Simulation summary

Ni2Si (Pnma), (100) surface, 5.0 Å film / DFT-PBE / surface energy: 1.77 J/m²
Ag2CuSn (Pmn21), (100) surface, 9.5 Å film / PET-OMat-S (machine-learned potential) / surface energy: 0.62 J/m²
PtCuAl4(100) surface (I422), 9.1 Å thin film / DFT (LDA) / surface energy: 1.57 J/m²
zinc-blende cadmium sulfide(110) surface (F-43m), 16.7 Å thin film / PW91 (remark: doubtful: it includes the strain energy of another functional's geometry) / surface energy: 0.36 J/m²
Cd2ZnS2Se(010) surface (Imm2), 6.1 Å thin film / Stillinger-Weber (force field) / surface energy: 0.93 J/m²
HfTiSi4(110) surface (F222), 8.5 Å thin film / rev-vdW-DF2 (remark: doubtful: it includes the strain energy of another functional's geometry) / surface energy: 2.35 J/m²
rock-salt indium nitride(001) surface, 14.1 Å thin film / DFT-PBE / surface energy: 0.75 J/m²
CoNiAl2(110) surface (P4/mmm), 4.0 Å thin film / RPBE (remark: doubtful: it includes the strain energy of another functional's geometry) / surface energy: 1.71 J/m²
CoNiCu(11-20) surface (P3m1), 3.8 Å thin film / DFT-PBE / surface energy: 2.04 J/m²
RuAs4 (P21/c), (010) surface, 5.1 Å film / DFT (r2SCAN) / surface energy: 0.83 J/m²
Zr2InC MAX phase(11-20) surface, 6.7 Å thin film / DFT-PBEsol / surface energy: 2.13 J/m²
beta-silicon nitride(0001) surface, 5.8 Å thin film / CHGNet 0.3.0+D3(BJ) (machine-learned potential) / surface energy: 2.60 J/m² [experiment: Si3N4 (phase not stated): mean surface energy 1.8 J/m² (powder, clean, not oxidised)]
HfRhGa(10-10) surface (P-62m), 6.3 Å thin film / DFT-PBE / surface energy: 2.00 J/m²
TaNbAsP(010) surface (Imm2), 3.4 Å thin film / DFT (r2SCAN) (remark: doubtful: it includes the strain energy of another functional's geometry) / surface energy: 1.87 J/m²
MgZr(11-20) surface (R-3m), 10.6 Å thin film / DFT (LDA) (remark: doubtful: it includes the strain energy of another functional's geometry) / surface energy: 1.51 J/m²
BaSn(001) surface (Cmcm), 9.4 Å thin film / MACE-MPA-0 (machine-learned potential) / surface energy: 0.46 J/m²
ZrTiO4 (C2/m), (100) surface, 18.2 Å film / DFT (LDA) (remark: doubtful: it includes the strain energy of another functional's geometry) / surface energy: 1.10 J/m²
marcasite FeS2 (Pnnm), (010) surface, 5.4 Å film / DFT-PBE (remark: doubtful) / surface energy: 1.16 J/m²
CdZn4SSe4(100) surface (Imm2), 6.0 Å thin film / PET-MAD-S 1.6+D3(BJ) (machine-learned potential) / surface energy: 0.61 J/m²
Fe3CoPdNi(010) surface (Cm), 3.6 Å thin film / PET-OMat-S (machine-learned potential) / surface energy: 2.15 J/m²
Ti2Ag(001) surface (I4/mmm), 17.9 Å thin film / PET-MAD-S 1.6 (machine-learned potential) / surface energy: 3.10 J/m²
hexagonal Li3P (P63/mmc), (11-20) surface, 10.6 Å film / SevenNet-l3i5+D3(BJ) (machine-learned potential) / surface energy: 1.18 J/m²
CaPd2P2 (I4/mmm), (100) surface, 6.2 Å film / DFT-PBEsol / surface energy: 1.11 J/m²
dhcp cobalt(0001) surface (P63/mmc), 13.9 Å thin film / PET-OMat-S (machine-learned potential) / surface energy: 2.07 J/m² [experiment: Co (Fm-3m): mean surface energy 2.282 J/m² (high temperature, near melting point)]
Zn2SSe(11-20) surface (R3m), 5.9 Å thin film / revPBE+D3(BJ) (remark: doubtful: it includes the strain energy of another functional's geometry) / surface energy: 0.70 J/m²
orthorhombic BaBr2 (Pnma), (001) surface, 9.9 Å film / PBEsol+D3(BJ) (remark: doubtful: it includes the strain energy of another functional's geometry) / surface energy: 0.43 J/m²
tantalum tetratelluride(110) surface (P4/mcc), 14.1 Å thin film / DFT-PBEsol (remark: doubtful: it includes the strain energy of another functional's geometry) / surface energy: 0.28 J/m²
MnP-type NiSi (Pnma), (100) surface, 5.1 Å film / DFT-PBE (remark: doubtful: it includes the strain energy of another functional's geometry) / surface energy: 2.06 J/m²
anatase titanium dioxide(110) surface, 8.0 Å thin film / DFT-PBE (remark: doubtful: it includes the strain energy of another functional's geometry) / surface energy: 0.99 J/m² [experiment: TiO2 (anatase, I41/amd): mean surface energy 0.7 J/m²]
L1₁-ordered PtCu(11-20) surface, 6.8 Å thin film / DFT-PBE / surface energy: 1.87 J/m²
InGa4Sb5(11-20) surface (R3m), 4.5 Å thin film / DFT-PBE / surface energy: 0.32 J/m²
FeNiTe2(11-20) surface (P-3m1), 5.8 Å thin film / DFT-PBEsol (remark: doubtful) / surface energy: 0.84 J/m²